First-principles data

the reaction cyclo[C(C(C)(CH3))CCHC(CH3)(O)CHCH]* → cyclo[C(C(C)(CH2))CCHC(CH3)(O)CHCH]* + H* on Ru(10-11) | harmonic transition-state theory on optB88-vdW//rev-vdW-DF2 (remark: the same calculation in rev-vdW-DF2 missed its lab check on barriers) | log10 of the forward rate constant in s⁻¹ (200 °C) 6.7 | log10 of the forward rate constant in s⁻¹ (300 °C) 7.7 | log10 of the forward rate constant in s⁻¹ (400 °C) 8.4 | log10 of the backward rate constant in s⁻¹ (300 °C, per site at unit coverages) 6.0
adsorbed H₂O + adsorbed I → adsorbed HI + adsorbed OH on Al-terminated Al₃Ti(110) | harmonic transition-state theory on optB88-vdW//rev-vdW-DF2 (remark: the same calculation in rev-vdW-DF2 missed its lab check on barriers; a lower minimum lies just before the saddle) | log10 of the forward rate constant in s⁻¹ (200 °C, per site at unit coverages) 7.1 | log10 of the forward rate constant in s⁻¹ (300 °C, per site at unit coverages) 7.9 | log10 of the forward rate constant in s⁻¹ (400 °C, per site at unit coverages) 8.5